Task: estimate the SCAN result for monoclinic Ga3PAs2 in No. 8 (ordered Cm structure with 50% unlike-atom pairs).
Answer: computed energy gap 1.26 eV

Task: estimate the PBE+D3(BJ) result for CuSn2Zn3O6 in Pmm2 (at 6 GPa).
Answer: average volume per atom 12.4 Å³/atom

Q: What does DFT (LDA) give for cubic AgZn in No. 221 (at the lattice parameters of CuZn)?
A: The density of states within about 0.2 eV of the Fermi energy is 0.195 states/eV per atom, the Fermi velocity averaged over the Fermi surface is 15.46 10⁵ m/s, the isotropic shear modulus μ (Hill approximation) is 88.10 GPa, the VRH Young's modulus is 245.5 GPa, the C11 is 414.5 GPa and the C12 is 367.5 GPa.

Task: estimate the DFT-PBE result for orthorhombic RuPdPtNi in No. 47.
Answer: average volume per atom 13.9 Å³/atom

Q: What does PET-MAD-S 1.6 (machine-learned potential) give for trigonal YScAlN3 in No. 156?
A: The bulk modulus B0 is 189 GPa.

Q: What does DFT-PBEsol give for In2BP2As in Imm2 (remark: doubtful: the gap is so narrow that the bands may be inverted)?
A: The average electron effective mass is 0.28 m_0.

Task: estimate the DFT-PBEsol result for rhombohedral MnZrO3 in No. 161 (remark: not the ground state).
Answer: formation enthalpy -2.60 eV/atom

Task: estimate the DFT-PBE result for cubic HfZr3S8 in No. 215.
Answer: computed Eg^dir 0.942 eV